According to MACE-MPA-0 (machine-learned potential), the (010) face of monoclinic RhBi2 (13.6 Å slab) has an E_surf of 0.63 J m-2.
At the r²SCAN level, the (110) surface of BaLa2Zn3 in P4/mmm (5.3 Å film) shows an E_surf of 0.72 J m-2.
At the HSE level, the (110) face of La2AuP2O in No. 12 (11.9 Å slab) (remark: doubtful: it includes the strain energy of another functional's geometry) shows an E_surf of 1.11 J m-2.
At the r²SCAN+SOC level, the (100) face of Y2Pd2In in No. 127 (11.5 Å slab) shows an E_surf of 1.40 J m-2.
According to PET-OMat-S (machine-learned potential), the (110) face of InSn in No. 141 (3.4 Å slab) has an E_surf of 0.46 J m-2.
According to r²SCAN, the (100) face of Ba2CdP2 in No. 36 (8.9 Å slab) has an E_surf of 0.83 J m-2.
According to r²SCAN, the (100) face of MgLu2Ge2 in No. 127 (14.1 Å slab) has an E_surf of 1.52 J m-2.
At the GGA-PBEsol level, the (001) surface of IrAl3 in Cmcm (8.4 Å film) shows an E_surf of 1.98 J m-2.
According to r²SCAN, the (10-10) surface of FeNi2 in P-62m (5.9 Å film) (remark: doubtful: it includes the strain energy of another functional's geometry) has an E_surf of 2.22 J m-2.
At the HSE level, the (110) surface of Ir2PtNiAl4 in P4mm (8.3 Å film) (remark: doubtful: it includes the strain energy of another functional's geometry) shows an E_surf of 1.86 J m-2.
At the PET-MAD-S 1.6 (machine-learned potential) level, the (101) face of Sc4ZrPd5 in No. 123 (9.5 Å slab) shows an E_surf of 1.77 J m-2.
At the GGA-PBEsol level, the (101) face of V5Pt4Ni in No. 123 (7.9 Å slab) shows an E_surf of 2.89 J m-2.